DFT results

Within HSE06 ΔSCF on r²SCAN geometries, an O atom (neighbours Zn at 2.10 Å (which has 4 O), In at 2.11 Å (4 O), In at 2.28 Å (5 O), In at 2.42 Å (5 O); 2.45 Å from the defect) at an O vacancy (charge 0; the missing O was bonded to 3 In; nearest metals In at 1.7 Å, In at 1.8 Å, In at 2.1 Å, Zn at 3.1 Å and In at 3.2 Å) in a-InGaZnO4 (remark: not checked against measurements; a learned potential made the glass) is found to have an oxygen 1s core-level binding energy minus its mean value in the film without defects of -0.85 eV.